First-principles data

HF precursor or reactant on a dried a-SiO2 film surface with strained, exposed Si and 1.4 free OH/nm², molecularly adsorbed at 0.69 per nm²; ωB97M-V//r²SCAN+rVV10 (remark: the same calculation in r2SCAN+rVV10 missed its lab check; one small patch, and a learned potential made the glass; the surface is metastable, as it has a lower form); adsorbate binding energy Eb (more negative = stronger binding): -0.69 eV